Computed values

Compound	Space group	System	Theory	Density of states within about 0.4 eV of the Fermi energy [states/eV per atom]
Hf6C5N	C2/m	Zr_Hf (next to 5 C and 1 N), dopant: Zr, 16.7%	DFT (PBEsol)	0.151